First-principles data

According to DFT (r2SCAN), YMg4Zr4 [I4/mmm] has a net magnetic moment of 0.00 μB/atom. At the DFT (r2SCAN) level, Ag2MgGeS4 [I-42m] shows a net magnetic moment of 0.00 μB/atom. At the r2SCAN+U level, Rh11VO18 [P3] (remark: the magnetic order is undecided) shows a net magnetic moment of 0.07 μB/atom. According to hybrid DFT (HSE06), ordered Ta1.25Nb0.75O3 [P321] has a net magnetic moment of 0.00 μB/atom. At the DFT-PBEsol level, ScCuGa4 [I4/mmm] shows a net magnetic moment of 0.00 μB/atom. According to r2SCAN+rVV10, K3SbTe3 [P213] has a net magnetic moment of 0.00 μB/atom. At the rev-vdW-DF2 level, ScBeCH [R-3m] shows a net magnetic moment of 0.00 μB/atom. At the r2SCAN+rVV10 level, BiPo5Te4 [R-3m] shows a net magnetic moment of 0.00 μB/atom.